DFT results

Compound & Space group & Case & experiment & Functional & Remark & Result \\
\hline
NiPt3Si8 & Pm-3m & -1.2% biaxial strain in the (110) plane & - & r2SCAN & doubtful: two programs disagree under PBEsol & RI at 193 nm 2.097 \\
cubic B1 Cu2 Pd6 & Fm-3m, cubic & (001) biaxial strain, ε = +3% & - & r2SCAN & doubtful: two programs disagree under PBEsol & RI at 193 nm 1.433 \\
simple hexagonal silicon & - & relaxed from Cmcm & Si (Fd-3m): refractive index = 3.4 (rounded) & OFR2 & - & RI at 193 nm 0.471; Im(ñ) at 193 nm 2.767 \\
TaNbS4 & P2/m & - & - & r2SCAN+D3(BJ) & - & RI at 193 nm 2.430; Im(ñ) at 193 nm 2.027 \\
Sr2Pt4Si3 & I-4m2 & -3% biaxial strain in the (100) plane & - & LAK & - & RI at 193 nm 1.542; Im(ñ) at 193 nm 1.601 \\
tetragonal Ba1 Ca1 Mo2 O8 & I-4, tetragonal & - & - & PBEsol & - & RI at 193 nm 2.219; Im(ñ) at 193 nm 0.833; direction-averaged n(0) 1.966; optical birefringence (extraordinary minus ordinary) 0.000 \\
TiAl3-type Pd3In & - & [100], [001] shear strain component = +3.6% & - & r2SCAN & doubtful: two programs disagree under PBEsol & RI at 193 nm 1.354 \\
orthorhombic Hf3 O9 Pb2 Sn1 & Cmmm, orthorhombic & - & - & PBEsol & doubtful: two programs disagree under PBEsol & RI at 193 nm 2.134 \\